Computed values

r2SCAN + a Boltzmann size-effect model run on titanium aluminum carbide 312 MAX phase, (11-20) top surface, current along [1-100], single crystal with fully diffuse surfaces (remark: not checked against measurements; its bulk resistivity comes from a calculation that missed its lab check) finished: ρ_film (5 nm, 295 K) = 23.2 μΩ-cm, ρ_film (10 nm, 295 K) = 18.4 μΩ-cm, ρ_film (20 nm, 295 K) = 15.4 μΩ-cm
HSE06 on r2SCAN geometries run on amorphous InGaZnO4 (cooled at 270 K/ps), O atom (bonded to 3 Zn; 3.39 Å from the defect) at an O vacancy holding two H (charge 0; as two H on metals; the missing O was bonded to 2 Ga and 1 Zn; nearest metals Zn at 1.8 Å, Ga at 2.0 Å, Ga at 2.2 Å, In at 3.6 Å and Zn at 3.7 Å) (remark: such values missed their lab check; a learned potential made the glass; includes a lasting rearrangement of the glass) finished: NQCC C_Q for ¹⁷O = 5.97 MHz
RPBE//rev-vdW-DF2 run on AlF2* → AlF* + F* on Rh(211) (remark: this method puts whole depositions too far uphill) finished: ΔE_rxn (species adsorbed separately) = 0.28 eV
HSE06 on r2SCAN geometries run on a-InGaO (In:Ga = 1:1), O atom (neighbours Ga at 1.98 Å (which has 5 O), In at 2.11 Å (5 O), In at 2.31 Å (5 O), In at 2.33 Å (4 O); 2.78 Å from the defect) at an O vacancy (charge +1; the missing O was bonded to 2 In and 1 Ga; nearest metals In at 2.0 Å, In at 3.0 Å, Ga at 3.1 Å, Ga at 3.2 Å and Ga at 3.3 Å) (remark: not checked against measurements; a learned potential made the glass; this form is never the stable one in HSE06) finished: isotropic ¹⁷O hyperfine constant a_iso = -76.6 MHz, ¹⁷O hyperfine principal value (smallest in magnitude) = -66.0 MHz, intermediate-magnitude ¹⁷O A-tensor principal component = -66.1 MHz, ¹⁷O hyperfine coupling A_zz (largest-magnitude principal value) = -97.9 MHz
rev-vdW-DF2 run on Ni(CH3C(O)CHC(CH2)O)(acac) adsorbed on Si-terminated NiSi2(111), acac: acetylacetonate (remark: some starts fell apart, so it may be short-lived) finished: shortest Ni-Si distance (adsorbate Ni, surface Si) = 2.33 Å, shortest C-Si distance (adsorbate C, surface Si) = 1.97 Å, shortest O-Si distance (adsorbate O, surface Si) = 1.68 Å, max. C-C bond length (adsorbate) = 1.51 Å, longest intra-adsorbate Ni-O bond length = 1.93 Å, longest intra-adsorbate C-O bond length = 1.38 Å
transition-state theory on optB88-vdW//r2SCAN+rVV10 run on a-SiO2 (4.1 OH/nm²), reaction O-H* + MoO2Cl2 → O-MoO2Cl* + HCl at a full inhibitor layer of hexamethyldisilazane (bound by SiMe3(NHSiMe3) + H* → SiC3H9* + SiC3H11N; 2.8 per nm²), less one molecule per cell,, 1.45 nm² cell, gas at 10 Pa (remark: not checked against measurements; one patch of a glass that a learned potential made; the slab has a lower form; with estimated vibrations) finished: k_B T² d ln k/dT for the reaction from the adsorbed state at 400 °C = 0.68 eV, log10 of the surface reaction rate constant relative to the adsorbed state, k in s⁻¹, T = 400 °C = 7.2, log10(k_−1/s⁻¹) for the reverse step at 400 °C = 8.8, −k_B d ln k_des/d(1/T) of the gaseous product at 400 °C = 0.42 eV, log10 k_des (k_des in s⁻¹) for the gaseous product at 400 °C = 11.9, log10 of the reactive sticking probability at 400 °C = -5.3
r2SCAN on r2SCAN+rVV10 geometries run on Ir(111) with a quarter monolayer of O adsorbed at fcc hollows in a (2×2) pattern, intact adsorbed NMe3, coverage 0.98 per nm² finished: work function after adsorption = 4.51 eV
HISS run on a-In-Zn-O (In:Zn = 2:1) containing an H_i defect, 168-atom sample no. 5, Fermi level at the conduction band minimum, against ½H2 (remark: a learned potential made the glass; the activation energy is too high, to judge by measurements) finished: E_f + E_m (lowest formation energy, long-range migration barrier), q = +1 = 0.16 eV
r2SCAN with a full core hole run on a-InGaZnO (In:Ga:Zn = 2:1:1), O atom (neighbours Ga at 1.86 Å (which has 5 O), Zn at 1.87 Å (4 O), In at 2.05 Å (5 O); 2.51 Å from the defect) at an O vacancy (charge +2; the missing O was bonded to 2 In and 2 Zn; nearest metals Zn at 2.2 Å, Zn at 2.4 Å, In at 2.5 Å, In at 2.7 Å and Ga at 2.9 Å), 1 eV broadening, energy scale calibrated to ZnO's measured peak (remark: such values missed their lab check; a learned potential made the glass; includes a lasting rearrangement of the glass) finished: location of the 5th of 5 maxima in the O K-edge absorption cross-section = 545.6 eV
r2SCAN + SOC run on rhenium boride Re3B in Cmcm (remark: not checked against measurements; the lattice has imaginary phonons at 295 K in one or more functionals) finished: ballistic-limit conductance per cross-sectional area, current crossing the (001) plane = 0.737 ×10¹⁵ S/m², ballistic-limit conductance per cross-sectional area, current crossing the (100) plane = 0.859 ×10¹⁵ S/m², ballistic-limit conductance per cross-sectional area, current crossing the (010) plane = 0.461 ×10¹⁵ S/m², ballistic-limit conductance per cross-sectional area, current crossing the (110) plane = 0.833 ×10¹⁵ S/m², ballistic-limit conductance per cross-sectional area, current crossing the (101) plane = 0.871 ×10¹⁵ S/m², ballistic-limit conductance per cross-sectional area, current crossing the (011) plane = 0.681 ×10¹⁵ S/m²
r2SCAN-D4//ωB97X-D3(BJ) run on dissociative electron attachment to gas-phase Rh(CO)(PH3) producing Rh(PH3)⁻ and CO (remark: not checked against measurements; a ground state's spin is unsure) finished: thermochemical threshold at 0 K = 1.52 eV
PBEsol on r2SCAN geometries run on aluminum nitride in P63mc, Ge solute atom at an N lattice site near the I2 SF on (0001), charge -1 (remark: not checked against measurements) finished: dopant segregation energy at the site closest to the fault plane, taken from the side of the polar fault with the lower dopant energy, negative values meaning segregation is favored = -0.011 eV, dopant segregation energy at the most favorable site near the fault, taken from the side of the polar fault with the lower dopant energy, negative values meaning segregation is favored = -0.155 eV
B3LYP-D4/C-PCM run on the first transition state in the aqueous cleavage of the W-O bond of WO2(OH)-OWO2OH (a cluster model of WO3) by HF with H3O⁺, 3 further explicit waters, etchant at 1 mol/L, its parts already together, a path on which the metal first binds the new group; at this point: W-F forms and H transfer finished: W–O_LG distance (LG: leaving group) = 1.934 Å, magnitude of the imaginary wavenumber = 92 cm-1, bond-forming W–F distance = 3.090 Å, angle between the incoming and leaving groups at the reaction center = 76 deg
ωB97M-V//ωB97X-D3(BJ) run on gas-phase dissociative ionization e⁻ + GeMe3(O2CH) → GeMe3⁺ + O2CH + 2 e⁻ (remark: not checked against measurements) finished: thermochemical threshold at 0 K = 10.85 eV
r2SCAN + T-matrix and Boltzmann transport run on silicon-I, Se substitutional, charge +2, no free-carrier scattering, 1e20 defects/cm³ (remark: this method missed its lab check on dopants that give free carriers) finished: phonon thermal conductivity at 300 K with mean free paths limited to 20 nm by boundary scattering = 13.7 W/(m·K), phonon thermal conductivity at 300 K with mean free paths limited to 100 nm by boundary scattering = 26.1 W/(m·K), phonon thermal conductivity at 300 K with mean free paths limited to 1000 nm by boundary scattering = 42.7 W/(m·K)
RPBE//rev-vdW-DF2 run on reaction Ir(C2H4)2(Cp)* + H* → Ir(C2H4)2* + CpH* on Si-terminated IrSi(011) (axes b < a < c) (remark: an adsorbed state has a lower form, perhaps behind a barrier; the path may rise further; only an estimate, as no saddle converged) finished: barrier height from the separately adsorbed reactants = 1.34 eV
PBEsol on rescaled r2SCAN geometries run on CuAl2 in I4/mcm, free-standing 0.57 nm thick (110) film, 5 atomic layers, both faces Al-terminated and cut 1.35 Å above the next Al layer, 300 K, current along [001] (remark: not checked against measurements) finished: ballistic conductance per unit width for a Fermi level shift of -0.2 eV = 4.26 G₀/nm, ballistic conductance per unit width for a Fermi level shift of -0.1 eV = 5.25 G₀/nm, ballistic conductance per unit width for a Fermi level shift of +0.1 eV = 6.86 G₀/nm, ballistic conductance per unit width for a Fermi level shift of +0.2 eV = 7.25 G₀/nm
r2SCAN+rVV10 run on N2O adsorbed on freestanding monolayer h-BN, coverage 0.74 per nm², intact (remark: not checked against measurements) finished: energy of adsorption, negative when adsorption is favorable = -0.18 eV
DD-PBE0 on HSE06 geometries run on m-hafnium oxide, N–N complex (N_O–N_O), charge +1, spin 1/2, on the O site with 3 Hf at a mean 2.08 Å and the O site with 3 Hf at a mean 2.08 Å, about C1 symmetry finished: net spin magnetization summed over all Hf sites = 0.08 electrons, net spin magnetization summed over all N sites = 0.84 electrons, net spin magnetization summed over all O sites = 0.08 electrons
r2SCAN+rVV10 run on NH2/NH-terminated β-Si3N4(0001) (6.0 NH2 nm⁻², 6.0 NH nm⁻²), band of the antisymmetric N-H stretch of weakly hydrogen-bonded NH2 bonded to Si (2 modes per cell) at the reacting site after the step N-MoF5* + N2H4 → N-MoF4(NHNH2)* + HF (earlier: MoF6 binds at N-H and loses F as HF; one surface proton had also moved), 1.5 nm² cell (remark: the product may have lower forms) finished: ⟨d⟩ of the stretching bonds = 1.011 Å, k_∥ (Cartesian, interatomic, along the bond) = 42.0 eV/Å², HB length (H...N) = 2.32 Å
r2SCAN+rVV10 run on clean W(110), tetrakis(tert-butoxo)hafnium adsorbed on a full inhibitor layer of pyridine (bound by pyridine → C5H4N* + ½ H2; 4.7 per nm²), 1.48 nm² cell finished: minimum molecule–inhibitor H–H distance = 2.09 Å, elevation of the precursor's Hf above the highest non-hydrogen atom of the undisturbed layer = 3.5 Å, total Bader charge of the adsorbed molecule = 0.00 e
rev-vdW-DF2//r2SCAN+rVV10 run on native oxide of tungsten, modeled as amorphous WO3 with 4.1 OH per nm², reaction O-H* + Ru(EtCp)2 → O-Ru(EtCp)* + EtCpH (Ru(EtCp)2 = bis(ethylcyclopentadienyl)ruthenium) at a full inhibitor layer of (dimethylamino)trimethylsilane (bound by SiMe3(NMe2) + H* → SiC3H9* + C2H7N; 2.7 per nm²), 1.46 nm² cell (remark: not checked against measurements; one patch of a glass that a learned potential made) finished: reaction energy from the separated reactants to the adsorbed products = 2.60 eV, reaction energy between isolated reactants and isolated products = 3.32 eV
HSE06 on r2SCAN geometries run on interstitial Mo in OSG (SiCOH) (a quarter of bridging linkages CH2), charge +3, Fermi level at mid-gap, mean over cells' lowest sites (remark: not checked against measurements; the glass is a bond-switching model) finished: solution energy referenced to the isolated Mo atom = 3.87 eV
RPBE run on self-adatom on the (111) surface of face-centered cubic aluminum, ideal cut (remark: the same calculation in r2SCAN missed its lab check) finished: migration barrier = 0.04 eV, activation energy of diffusion, formation plus migration = 0.87 eV
rev-vdW-DF2 run on F–H bond scission of HF* to F* + H* over the Al/Co termination of CoAl(110) finished: F-H bond length in the transition state (breaking bond) = 1.13 Å, transition-state imaginary-mode wavenumber with immobile slab atoms, sign dropped = 585 cm-1, net charge on the adsorbate at the saddle point (Bader partitioning) = -0.44 e, ZPE difference between transition state and initial state = -0.12 eV
DFT-r2SCAN run on a Ga dangling bond (backed by two As and one O) near the interface of Al2O3 on Ga-terminated GaAs(001), 0.8 Å into the GaAs from interface 1, the upper cation-terminated (001) face of GaAs against Al2O3, total charge 0, reaction: Ga-H + HF → Ga-F + H2 (remark: one path at one site in one model; the start is hardly a minimum; not checked against measurements) finished: energy barrier from the initial state to the transition state = 0.01 eV
PBEsol on r2SCAN geometries run on aluminum arsenide in F-43m, nitrogen on an arsenic site at an antiphase domain boundary lying on (110), after sliding sideways from the ideal structure, charge 0 (remark: not checked against measurements; the reference site may not be converged) finished: E_seg at the site nearest the fault plane, negative for binding = 0.569 eV, segregation energy at the lowest-energy site near the fault (negative = bound) = -0.319 eV
B2GP-PLYP-D3(BJ)//ωB97X-D3(BJ) run on the gas-phase dissociative ionization e⁻ + SnHMe → SnH + CH3⁺ + 2 e⁻ (remark: not checked against measurements) finished: thermochemical threshold at 0 K = 12.04 eV
r2SCAN+rVV10 run on an adatom of Hf on free-standing monolayer 2H-WSe2 (remark: the same atoms are lower as another defect; not checked against measurements) finished: binding energy of the free neutral atom to the sheet (positive if bound) = 1.79 eV
rev-vdW-DF2 run on Te substituting for Se in free-standing monolayer 2H-MoSe2 finished: equilibrium charge state at midgap = 0.00 e
PBE0-D3(BJ)//ωB97X-D3(BJ) run on the gas-phase ion-pair formation e⁻ + Rh(CO)3 → Rh(CO)2⁻ + CO⁺ + e⁻ (remark: not checked against measurements) finished: thermochemical threshold at 0 K = 13.42 eV
DFT-PBEsol run on Al3Ti in I4/mmm, randomly placed Al vacancies, D022 structure, 3.1 per 100 lattice sites, or 4% of the Al sites finished: electronic density of states at the Fermi energy, N(E_F) = 0.54 states/(eV atom)